{"compound": "Au1 Ge1 Sc1", "space_group": "Pnma, No. 62", "method": "DFT (r2SCAN)", "Sc 3d PDOS at EF (states/eV/Sc atom)": 0.25, "Au 5d PDOS at EF (states/eV/Au atom)": 0.029, "Ge 4s PDOS at EF (states/eV/Ge atom)": 0.003, "Ge 4p PDOS at EF (states/eV/Ge atom)": 0.036}
{"compound": "Mg1 Pd3 Zr2", "space_group": "P-3m1, No. 164", "method": "DFT (r2SCAN)", "400–700 nm absorption cross section per volume of a sphere in water in the small-particle limit [μm²/μm³]": 24, "700–1350 nm absorption cross section per volume of a sphere in water in the small-particle limit [μm²/μm³]": 6.8}
{"compound": "Ni1 O6 Re1 Sr2", "space_group": "I4/m, No. 87", "method": "r2SCAN+U", "Sr 4d PDOS at EF (states/eV/Sr atom)": 0.084, "Ni 3d PDOS at EF (states/eV/Ni atom)": 0.032, "Re 5d PDOS at EF (states/eV/Re atom)": 2.14, "O 2p PDOS at EF (states/eV/O atom)": 0.24}
{"compound": "Ag4 Ca1 Y5", "space_group": "P4/mmm, No. 123", "method": "DFT (r2SCAN)", "number of 4d electrons per yttrium atom in filled states": 2.1, "normalized first moment of the occupied Y 4d projected density of states about EF [eV]": -1.65, "number of 4d electrons per silver atom in filled states": 9.7, "normalized first moment of the occupied Ag 4d projected density of states about EF [eV]": -5.25}
{"compound": "Ce2USe4", "space_group": "I-42d", "method": "r2SCAN+rVV10", "size of the spin moment per cerium atom with spin-orbit interaction included [Bohr magnetons]": 1.19, "size of the spin moment per uranium atom with spin-orbit interaction included [Bohr magnetons]": 2.63, "spin contribution to the total magnetic moment with SOC [μB per formula unit]": 5.84}
{"compound": "Rb2NaScCl6", "space_group": "Fm-3m", "method": "r2SCAN+rVV10", "hull distance [meV atom⁻¹]": 0.0, "cohesive energy Ec [eV per atom]": 3.91, "density [g/cm3]": 2.77}
{"compound": "Br3 Sb1 Sr2 Yb1", "space_group": "P4/mmm, No. 123", "method": "hybrid DFT (HSE06)", "calculated minimum direct band gap [eV]": 2.00, "calculated band gap with SOC [eV]": 1.71, "calculated min. direct gap (incl. SOC) [eV]": 1.71}
{"compound": "Ga1 Sc4 Zn3", "space_group": "R-3m, No. 166", "method": "DFT (r2SCAN)", "Sc 3d PDOS at EF (states/eV/Sc atom)": 1.24, "Zn 3d PDOS at EF (states/eV/Zn atom)": 0.022, "Ga 4s PDOS at EF (states/eV/Ga atom)": 0.008, "Ga 4p PDOS at EF (states/eV/Ga atom)": 0.16}